With r²SCAN+rVV10, we obtain for ZrSb (space group P6_3/mmc) an E_form of -0.81 eV atom⁻¹.
Calculations on Mg4P6N12Se (space group I-43m) with r2SCAN meta-GGA yield a Vzz at the N nucleus of 5.71 ×10²¹ V/m², a N-site field-gradient asymmetry parameter of 0.61, an abs(CQ) for N of 2.82 MHz, a highest N NQR frequency of 2.55 MHz and a Vzz at the Se nucleus of 0.00 ×10²¹ V/m².
Calculations on Ta5Ru (space group C2/m) with r2SCAN meta-GGA yield an average volume of tantalum atoms by Bader partitioning of 16.7 Å^3 and an average volume of ruthenium atoms by Bader partitioning of 19.5 Å^3.
Calculations on Zn6Cu3La2 (space group P-62m) with r2SCAN meta-GGA yield an abs(CQ) for Cu of 26.0 MHz and a highest Cu NQR frequency of 13.0 MHz.
Calculations on Cu19Ce5P12 (space group P31m) with r2SCAN meta-GGA yield a number of 5d electrons per cerium atom in filled states of 2.4, a number of 4f electrons per cerium atom in filled states of 1.2, a Ce 4f-band center vs. EF (occupied states) of -0.39 eV, a number of 3d electrons per copper atom in filled states of 9.7, a Cu 3d-band center vs. EF (occupied states) of -3.46 eV and a number of 3p electrons per phosphorus atom in filled states of 4.1.
Calculations on KClO3 phase II (space group R3m) with r2SCAN meta-GGA yield an abs(CQ) for Cl of 57.8 MHz, a highest Cl NQR frequency of 28.9 MHz, a Vzz at the O nucleus of 18.7 ×10²¹ V/m², an O-site field-gradient asymmetry parameter of 0.09, an abs(CQ) for O of 11.6 MHz and a highest O NQR frequency of 3.46 MHz.
With r²SCAN+rVV10, we obtain for CsBa2Br5 (space group P21/c) a Vzz at the Cs nucleus of 4.35 ×10²¹ V/m², a Cs-site field-gradient asymmetry parameter of 0.32, an abs(CQ) for Cs of 0.361 MHz and a highest Cs NQR frequency of 0.077 MHz.
With r2SCAN meta-GGA, we obtain for Pd2HoGe2 (space group I4/mmm) a DOS at the Fermi level of 0.46 per eV per atom.